Calculated properties

ZrSiC2 (P3m1, no. 156) by PET-OMat-S+D3(BJ) (machine-learned potential) (remark: without LO-TO splitting) → top optical phonon 843 cm⁻¹
PdAuPb8 (C222) by PET-OMAD-S (machine-learned potential) (remark: without LO-TO splitting) → top optical phonon 127 cm⁻¹